Calculated properties

At the r2SCAN level, Mg(IO<sub>3</sub>)<sub>2</sub> (space group P2<sub>1</sub>) shows an ε<sub>∞</sub> of 3.45, a frequency of the lowest Γ-point optical mode of 60 cm⁻¹, a highest zone-centre phonon wavenumber with the longitudinal-optical (LO) correction of 864 cm⁻¹ and an average frequency ω<sub>avg</sub> of the polar lattice vibrations of 298 cm⁻¹.

At the r2SCAN level, AcScO<sub>3</sub> (space group R3m) shows an ε<sub>∞</sub> of 4.02.

At the r2SCAN level, CaCo2PtO6 (space group Cmcm) shows an ε<sub>∞</sub> of 5.51, a frequency of the lowest Γ-point optical mode of 42 cm⁻¹ and a highest zone-centre phonon wavenumber with the longitudinal-optical (LO) correction of 687 cm⁻¹.

According to HSE06, BeTiO<sub>3</sub> (space group Cmcm) has an ε<sub>∞</sub> of 4.62, a frequency of the lowest Γ-point optical mode of -96 cm⁻¹ and a highest zone-centre phonon wavenumber with the longitudinal-optical (LO) correction of 1192 cm⁻¹.

According to r2SCAN, Zn<sub>2</sub>SeS<sub>3</sub> (space group P2<sub>1</sub>) has an ε<sub>∞</sub> of 8.14, a frequency of the lowest Γ-point optical mode of 63 cm⁻¹ and a highest zone-centre phonon wavenumber with the longitudinal-optical (LO) correction of 490 cm⁻¹.

According to r2SCAN, BiCuS2 (space group Cmc21) has an ε<sub>∞</sub> of 11.81, a frequency of the lowest Γ-point optical mode of 38 cm⁻¹ and a highest zone-centre phonon wavenumber with the longitudinal-optical (LO) correction of 320 cm⁻¹.

According to r2SCAN, Cs<sub>2</sub>HfF<sub>6</sub> (space group P-3m1) has an ε<sub>∞</sub> of 2.23, a frequency of the lowest Γ-point optical mode of 56 cm⁻¹ and a highest zone-centre phonon wavenumber with the longitudinal-optical (LO) correction of 581 cm⁻¹.

At the r2SCAN level, NaGaO<sub>2</sub> (space group R-3m) shows an ε<sub>∞</sub> of 3.30, a frequency of the lowest Γ-point optical mode of 174 cm⁻¹ and a highest zone-centre phonon wavenumber with the longitudinal-optical (LO) correction of 627 cm⁻¹.